Computed values

With r²SCAN, we obtain for Sc5Mg2Rh2Pt (space group P4/mbm, tetragonal) a L* (CIELAB colour) of 77, an a* (CIELAB colour) of 5, a colour coordinate b* of 5 and a colour coordinate C* (CIELAB) of 7.
Calculations on Zr7In3N2 (space group Cmmm) with r²SCAN yield a L* (CIELAB colour) of 77, an a* (CIELAB colour) of 1, a colour coordinate b* of -4 and a colour coordinate C* (CIELAB) of 4.